Calculated properties

1. amorphous indium gallium zinc oxide with an atomic ratio of In:Ga:Zn = 1:1:2, O atom (bonded to 1 Ga and 3 Zn; 3.40 Å from the defect) at an O vacancy holding one H (charge +1; as H on metal; the missing O was bonded to 1 In and 2 Zn; nearest metals Zn at 1.8 Å, Zn at 1.9 Å, In at 2.8 Å, Zn at 2.8 Å and Zn at 3.3 Å): HSE06 on r²SCAN geometries (remark: such values missed their lab check; a learned potential made the glass; the sign means little, as η is near 1) NQCC C_Q for ¹⁷O -3.04 MHz
2. Ru (ruthenium metal) (P6$_3$/mmc), O adatom on the (0001) surface, fcc-hollow adsorption of O at the close-packed B ledge (triangular riser), binding to 2 Ru in the edge row and 1 in the terrace, line density 1/(8.1 Å), unreconstructed (01$\bar{1}$9) vicinal face, terraces of mean width 10.5 Å bounded alternately by A and B ledges: DFT (PBEsol) Δz above the unrelaxed step-edge atoms 1.31 Å, lateral offset from the unrelaxed step edge toward the lower terrace -0.74 Å, closest O-Ru contact 2.01 Å
3. amorphous phase of InGaZnO$_4$ (3 K/ps quench), O atom (bonded to 1 In and 2 Ga; 3.30 Å from the defect) at an O vacancy (charge 0; the missing O was bonded to 2 In and 1 Ga; nearest metals Ga at 1.6 Å, In at 1.8 Å, In at 2.4 Å, Ga at 3.3 Å and Zn at 3.4 Å): r2SCAN meta-GGA (remark: such values missed their lab check; a learned potential made the glass) NQCC C_Q for ¹⁷O 6.02 MHz, quadrupolar asymmetry parameter η$_Q$ 0.17
4. first transition state in SiO$_2$ etching by aqueous HF with H$_3$O⁺, modeled as Si-O bond breaking in the SiF$_3$-OSiF$_3$ cluster, 3 further explicit waters, etchant at 1 mol/L, its parts already together, associative path; at this point: Si-F forms and H transfer: B3LYP-D4/C-PCM length of the Si–O bond to the leaving group 1.619 Å, imaginary-mode frequency ν$_i$ (magnitude) 139 cm-1, incipient Si–F bond length 2.319 Å, ∠(incoming group···central atom–leaving group) 77 deg
5. the gas-phase dissociative ionization e⁻ + HfCl2(NH2)2 → HfCl2(NH2) + NH2⁺ + 2 e⁻: B2GP-PLYP-D3(BJ)//ωB97X-D3(BJ) (remark: not checked against measurements) thermochemical threshold at 0 K 15.71 eV
6. reaction Ni(CO)3* → Ni(CO)2* + CO* on Al/Ni-terminated NiAl(110) precovered with 5.3 Al(CH3) per nm², supercell area of 0.94 nm²: optB88-vdW//rev-vdW-DF2 (remark: the same calculation in rev-vdW-DF2 missed its lab check on clean surfaces' barriers; the barrier may be too low, as DFT didn't follow the whole path) activation energy (E$_a$) relative to the adsorbed reactant state 0.31 eV, E$_a$,rev (from separately adsorbed products) 1.08 eV, change in apparent activation energy relative to the clean surface, both measured from the gas phase 0.16 eV
7. Si-doped GaN (P63mc, 6.25% of N sites substituted, 2.7×10²¹ cm⁻³), periodically doped with neutral impurities, r2SCAN cell parameters from before doping, excluding SOC: TASK on r²SCAN geometries (remark: not checked against measurements) magnetic moment per impurity atom 0.56 Bohr magnetons, on-site magnetic moment of silicon 0.13 Bohr magnetons, spin moment on the atoms adjacent to Si 0.10 Bohr magnetons
8. hydroxylated α-Al2O3(1-102), with 4.1 terminal OH and 4.1 bridging OH per nm², band of the Al-O stretch of OH bonded to Al (mixed with the motion of the slab's own bonds; 5 modes per cell), 1.2 nm² cell: rev-vdW-DF2 (remark: not checked against measurements) per-cell infrared absorption intensity for light polarized normal to the surface 160 km/mol